formula; case; functional; remark; result
bare Mo(110) slab; "Ta atom (in Cl4Ta; bonded to 4 Cl, and to 4 Mo of the surface) of the adsorbed product of the step TaCl5 → TaCl4* + Cl*, 0.89 nm⁻² coverage"; RPBE ΔSCF on r2SCAN+rVV10 geometries; "its lab check passed, but had no case like this; its calibration, in a metal, may not carry over; the product may have lower forms; less sure for a transition metal in a compound"; Ta 4f7/2 BE (vs. EF, one-point calibration to experiment) 23.14 eV
bare Ta(110); "surface Ta atom (bonded to 10 Ta, and to 2 Cl and Al of the adsorbate; 0.2 Å above the adsorbate-free surface's top heavy atom) beside reacted AlCl3 (split into Al (on Ta) and 3 × Cl (on Ta)), coverage 0.81 per nm²"; RPBE ΔSCF on r2SCAN+rVV10 geometries; "its lab check passed, but had no case like this; other products may be lower"; "Ta 4f7/2 BE (vs. EF, one-point calibration to experiment) 22.37 eV; binding energy offset of the tantalum 4f7/2 photoemission peak from the substrate's own peak 0.80 eV"
clean, distorted cubic TaN(100) surface; "surface Ta atom (bonded to H and 5 N; 0.5 Å below the adsorbate-free surface's top heavy atom) beside reacted SiHMe3 (split into C3H9Si (on N) and H (on Ta)), 0.65 nm⁻² coverage"; r2SCAN ΔSCF on r2SCAN+rVV10 geometries; "its lab check passed, but had no case like this; the thin slab distorts; the surface is metastable, as it has a lower form; the slab is probably too thin, so it may be 0.4 eV off; its calibration, in a metal, may not carry over; other products may be lower"; Ta 4f7/2 BE (vs. EF, one-point calibration to experiment) 23.63 eV
low-cristobalite SiO2 (101) facet terminated by single silanols at 4.9/nm²; "Ta atom (in Cl3HOTa; bonded to O and 3 Cl, and to 2 O of the surface) of the adsorbed product of the step O-TaCl4* + H2O → O-TaCl3(OH)* + HCl (earlier: TaCl5 binds at O-H and loses Cl as HCl), 0.61 nm⁻² coverage"; PBEsol ΔSCF on r2SCAN+rVV10 geometries; "its lab check passed, but had no case like this; its calibration, in a metal, may not carry over; the product may have lower forms; less sure for a transition metal in a compound"; Ta 4f7/2 core ionization energy (relative to the vacuum level of the surface with no adsorbate, calibrated using one experimental peak) 32.58 eV